Calculated properties

* InGaN2 in R3m, No. 160, V_Ga× center, supercell of 28 atoms: revPBE M_tot per cell 2.986 Bohr magnetons, highest spin magnetic moment among all atomic sites 0.220 Bohr magnetons
* CdHgI4 in P-4m2, No. 115, Te_I center (next to 2 Cd), 1/16 substitution: PBE+D3(BJ) M_tot per cell 1 Bohr magnetons, highest spin magnetic moment among all atomic sites 0.324 Bohr magnetons
* Sr2NiWO6 in I4/m, Mo substituting for W, 1 in 4: DFT-PBEsol M_tot per cell 8 Bohr magnetons, highest spin magnetic moment among all atomic sites 1.562 Bohr magnetons
* ZrSi5C6 in R3, neutral Si vacancy (site 3 of 3), 24-atom cell: DFT (LDA) (remark: doubtful: the moment doesn't fit the electron count, so bands are partly filled on this k-mesh) M_tot per cell 1.36 Bohr magnetons, highest spin magnetic moment among all atomic sites 0.451 Bohr magnetons
* In2Ga3AlP6 in P3m1, No. 156, V_Ga× center (site 3 of 3), supercell of 36 atoms: BLYP (remark: doubtful) M_tot per cell 0.986 Bohr magnetons, highest spin magnetic moment among all atomic sites 0.380 Bohr magnetons
* CdB2ZrO6 in R-3, No. 148, Ge_B center, 1/8 substitution: vdW-DF-cx M_tot per cell 1 Bohr magnetons, highest spin magnetic moment among all atomic sites 0.406 Bohr magnetons
* zinc-blende CdTe in F-43m, Bi substituting for Te, 1 in 16: rVV10 (remark: doubtful) M_tot per cell 0.004 Bohr magnetons, highest spin magnetic moment among all atomic sites 0.000 Bohr magnetons
* CaPbTe2 in P4/mmm, No. 123, V_Te× center (next to 4 Ca and 2 Pb), supercell of 32 atoms: DFT-PBE (remark: doubtful: the moment doesn't fit the electron count, so bands are partly filled on this k-mesh) M_tot per cell 0.500 Bohr magnetons, highest spin magnetic moment among all atomic sites 0.040 Bohr magnetons
* Al2PAs in P3m1, No. 156, V_As× center (site 2 of 3), supercell of 48 atoms: DFT-PBE (remark: doubtful: the moment doesn't fit the electron count, so bands are partly filled on this k-mesh) M_tot per cell 0.778 Bohr magnetons, highest spin magnetic moment among all atomic sites 0.187 Bohr magnetons
* ZrTiO4 in Cm, V substituting for Ti (4-fold site), 25% V: DFT-PBE M_tot per cell 1 Bohr magnetons, highest spin magnetic moment among all atomic sites 0.652 Bohr magnetons
* PbTiO3 (lead titanium oxide) in Cmm2, No. 35, N_O center (2-fold site), -2.4% biaxial strain in the (110) plane, 1/24 doping: DFT-r2SCAN M_tot per cell 1 Bohr magnetons, highest spin magnetic moment among all atomic sites 0.566 Bohr magnetons
* InGaZnO4 in R3m, Cd substituting for Ga, 1 in 4: PBE+D3 (remark: doubtful) M_tot per cell 0.000 Bohr magnetons, highest spin magnetic moment among all atomic sites 0.000 Bohr magnetons
* delafossite LaCuO2 in R-3m, Zn substituting for Cu, 1 in 8: PBEsol+U M_tot per cell 1 Bohr magnetons, highest spin magnetic moment among all atomic sites 0.306 Bohr magnetons
* CdZnO2 in P3m1, No. 156, N_O center (site 2 of 8), 12.5% N-doped: DFT-PBEsol (remark: doubtful) M_tot per cell 0.218 Bohr magnetons, highest spin magnetic moment among all atomic sites 0.051 Bohr magnetons
* PdNiAuAg in Cm, No. 8, Cu_Pd center, 11.1% Cu-doped: DFT-PBE M_tot per cell 3.741 Bohr magnetons, highest spin magnetic moment among all atomic sites 0.467 Bohr magnetons
* Rb2ClI in P4/mmm, No. 123, Te_Cl center, 1/8 substitution: DFT-PBEsol M_tot per cell 1 Bohr magnetons
* CdZn4Se5 in Cm, No. 8, P_Se center (site 5 of 5), 1/15 substitution: DFT-HSE06 (remark: doubtful) M_tot per cell 0.000 Bohr magnetons, highest spin magnetic moment among all atomic sites 0.000 Bohr magnetons
* ScGaO3 in R3c, Cd substituting for Ga, 1 in 8: DFT-PBE M_tot per cell 1 Bohr magnetons, highest spin magnetic moment among all atomic sites 0.089 Bohr magnetons
* Hf3ZrO8 in I-42m, neutral H interstitial, 24-atom cell: RPBE (remark: doubtful) M_tot per cell 0.321 Bohr magnetons, highest spin magnetic moment among all atomic sites 0.062 Bohr magnetons
* GaTe (gallium(II) telluride), Te_Ga× center (site 2 of 3) in a sheet, supercell of 36 atoms: DFT-PBEsol M_tot per cell 1 Bohr magnetons, highest spin magnetic moment among all atomic sites 0.161 Bohr magnetons
* Mg3B2O6 in Pnnm, Hg substituting for B, 25% Hg: DFT-PBEsol M_tot per cell 1 Bohr magnetons, highest spin magnetic moment among all atomic sites 0.234 Bohr magnetons
* In6SbAs2P3 in P31m, Fe substituting for In (next to 2 As, 1 P and 1 Sb), 1 in 18: WC (remark: doubtful: the moment doesn't fit the electron count, so bands are partly filled on this k-mesh) M_tot per cell 4.737 Bohr magnetons, highest spin magnetic moment among all atomic sites 3.391 Bohr magnetons
* HfZrO4 (hafnium zirconate) in P-4m2, No. 115, V_Zr× center, supercell of 24 atoms: DFT-PBEsol M_tot per cell 4 Bohr magnetons, highest spin magnetic moment among all atomic sites 0.552 Bohr magnetons
* HfCoNiSi2 in I-4m2, No. 119, V_Ni× center, supercell of 25 atoms: DFT-r2SCAN (remark: doubtful) M_tot per cell 2.943 Bohr magnetons
* CsFeS2 in Imm2, No. 44, V_Fe× center, supercell of 32 atoms: DFT-r2SCAN M_tot per cell 2 Bohr magnetons, highest spin magnetic moment among all atomic sites 3.271 Bohr magnetons
* Al4As3P in P-43m, neutral H interstitial, 32-atom cell: DFT-r2SCAN M_tot per cell 1 Bohr magnetons, highest spin magnetic moment among all atomic sites 0.201 Bohr magnetons
* Bi2Al4O9 in Pbam, neutral Al vacancy (6-fold site), 30-atom cell: DFT-r2SCAN M_tot per cell 3 Bohr magnetons, highest spin magnetic moment among all atomic sites 0.506 Bohr magnetons
* elpasolite Rb2NaFeF6, potassium substitutional on rubidium, 1 in every 8 substituted: DFT-r2SCAN M_tot per cell 20 Bohr magnetons, highest spin magnetic moment among all atomic sites 4.260 Bohr magnetons
* alpha-trilithium nitride, V_Li× center (2-fold site), biaxial ε_∥ = +1% on (0001), 32 atoms/cell: DFT-PBE M_tot per cell 1 Bohr magnetons, highest spin magnetic moment among all atomic sites 0.312 Bohr magnetons
* GaAl6N7 in R3m, No. 160, Hg_Al center (site 4 of 6), 16.7% Hg-doped: DFT (LDA) M_tot per cell 0.900 Bohr magnetons, highest spin magnetic moment among all atomic sites 0.736 Bohr magnetons
* 24R-carborundum, As_C center (site 3 of 8), 12.5% As-doped: DFT-r2SCAN (remark: doubtful) M_tot per cell 0.160 Bohr magnetons, highest spin magnetic moment among all atomic sites 0.023 Bohr magnetons
* GaAlNP in P3m1, No. 156, V_N× center (next to 4 Al), 32-atom supercell, -1% in-plane biaxial strain, (0001)-oriented in the ordered crystal's frame: DFT (LDA) (remark: doubtful) M_tot per cell 0.330 Bohr magnetons, highest spin magnetic moment among all atomic sites 0.016 Bohr magnetons